Calculated properties

When GaTa5Ge2 (I4/mcm, tetragonal) is calculated with r2SCAN, the stiffness coefficient c11 is 404 GPa, the stiffness coefficient c12 is 105 GPa, the stiffness coefficient c13 is 134 GPa, the stiffness coefficient c33 is 347 GPa, the stiffness coefficient c44 is 122 GPa and the stiffness coefficient c66 is 126 GPa. When CuNiZrMg (F-43m, cubic) is calculated with r2SCAN, the stiffness coefficient c11 is 169 GPa, the stiffness coefficient c12 is 93.7 GPa and the stiffness coefficient c44 is 54.3 GPa. We ran r2SCAN+rVV10 on BaP2S6 (C2/c, monoclinic) (remark: elastically unstable) and found that its stiffness coefficient c11 is 49.2 GPa, its stiffness coefficient c12 is 15.3 GPa, its stiffness coefficient c13 is 8.4 GPa, its stiffness coefficient c22 is 44.1 GPa, its stiffness coefficient c23 is 21.4 GPa and its stiffness coefficient c33 is 65.1 GPa. When RhLa2SrO6 (P21/c, monoclinic) is calculated with r2SCAN, the stiffness coefficient c11 is 201 GPa, the stiffness coefficient c12 is 145 GPa, the stiffness coefficient c13 is 87.8 GPa, the stiffness coefficient c22 is 221 GPa, the stiffness coefficient c23 is 90.7 GPa and the stiffness coefficient c33 is 188 GPa. When Zn4PtRh (C2/m, monoclinic) is calculated with r2SCAN, the stiffness coefficient c46 is -2.9 GPa. When In2Na2GeS6 (Cc, monoclinic) is calculated with r2SCAN+rVV10, the stiffness coefficient c11 is 45.2 GPa, the stiffness coefficient c12 is 26.5 GPa, the stiffness coefficient c13 is 21.8 GPa, the stiffness coefficient c22 is 29.1 GPa, the stiffness coefficient c23 is 13.4 GPa and the stiffness coefficient c33 is 45.2 GPa. When Ga4AgPtY2 (Amm2, orthorhombic) is calculated with r2SCAN, the stiffness coefficient c44 is 48.1 GPa, the stiffness coefficient c55 is 65.4 GPa and the stiffness coefficient c66 is 83.0 GPa. We ran r2SCAN on CrCuSrS3 (P21/m, monoclinic) and found that its stiffness coefficient c11 is 81.7 GPa, its stiffness coefficient c12 is 39.7 GPa, its stiffness coefficient c13 is 51.4 GPa, its stiffness coefficient c22 is 156 GPa, its stiffness coefficient c23 is 36.3 GPa and its stiffness coefficient c33 is 132 GPa. We ran r2SCAN on Sc5PtZn4 (P4/mmm) and found that its stiffness coefficient c11 is 133 GPa, its stiffness coefficient c12 is 76.0 GPa, its stiffness coefficient c13 is 70.2 GPa, its stiffness coefficient c33 is 128 GPa, its stiffness coefficient c44 is 71.7 GPa and its stiffness coefficient c66 is 74.0 GPa. When Ti2Zn3O7 (Cmc21, orthorhombic) is calculated with r2SCAN, the stiffness coefficient c11 is 304 GPa, the stiffness coefficient c12 is 118 GPa, the stiffness coefficient c13 is 140 GPa, the stiffness coefficient c22 is 270 GPa, the stiffness coefficient c23 is 89.9 GPa and the stiffness coefficient c33 is 277 GPa. When SrVMnP2 (I-4m2) is calculated with r2SCAN, the stiffness coefficient c11 is 132 GPa, the stiffness coefficient c12 is 32.6 GPa, the stiffness coefficient c13 is 38.6 GPa, the stiffness coefficient c33 is 93.6 GPa, the stiffness coefficient c44 is 27.4 GPa and the stiffness coefficient c66 is 52.6 GPa. When CuBF5 (P4/n, tetragonal) is calculated with r2SCAN, the stiffness coefficient c16 is 1.5 GPa. We ran r2SCAN on AgCu2Pd4 (R-3m, rhombohedral) and found that its stiffness coefficient c11 is 239 GPa, its stiffness coefficient c12 is 131 GPa, its stiffness coefficient c13 is 117 GPa, its stiffness coefficient c33 is 263 GPa, its stiffness coefficient c44 is 40.3 GPa and its stiffness coefficient c14 is 1.5 GPa. We ran r2SCAN on MgO (P63/mmc, hexagonal) and found that its stiffness coefficient c11 is 354 GPa, its stiffness coefficient c12 is 81.8 GPa, its stiffness coefficient c13 is 54.4 GPa, its stiffness coefficient c33 is 397 GPa and its stiffness coefficient c44 is 62.2 GPa. We ran r2SCAN on Ni2Ge3 (Pnma) and found that its stiffness coefficient c44 is 52.0 GPa, its stiffness coefficient c55 is 105 GPa and its stiffness coefficient c66 is 98.9 GPa. When MnSb4Se7 (C2/m) is calculated with r2SCAN+rVV10, the stiffness coefficient c44 is 9.8 GPa, the stiffness coefficient c55 is 15.4 GPa, the stiffness coefficient c66 is 39.4 GPa, the stiffness coefficient c15 is -0.3 GPa, the stiffness coefficient c25 is 0.5 GPa and the stiffness coefficient c35 is 1.4 GPa.